Q: What does DFT (r2SCAN) give for the Sn–N complex (Sn<sub>Hf</sub>–N<sub>i</sub>) in m-hafnium oxide (charge -1, on the O site with 3 Hf at 2.04 to 2.14 Å)?
A: The Bader charge of Hf (one atom 5.4 Å from the defect's centre) is 2.65 e and the Bader charge of Hf (one atom 5.5 Å from the defect's centre) is 2.64 e.